Simulation summary

Crystal & Symmetry & System & Theory & Work function Φ [eV] \\
\hline
(0001)-oriented rhombohedral Fe$_{6}$Co surface & R$\bar{3}$m, #166 & 17.0 Å film & r2SCAN & 3.88 \\